Computed values

- tetragonal Sc₂MnFeAu₈ (I4/mmm): PBEsol+SOC magnetic moment per atom 0.6 Bohr magnetons per atom
- tetragonal CuHg₂BS₄ (I-4), +1.5% uniaxial deformation along [100]: hybrid DFT (HSE06) atomic volume 19 A^3/atom
- CaSnO3 (Imma): hybrid DFT (HSE06) calculated smallest valence-to-conduction band gap at the same k-point 4.127 eV
- α-Pt₂Si: DFT-PBEsol minimum optical phonon frequency ω_min at the Γ point (imaginary modes negative) 136.6 1/cm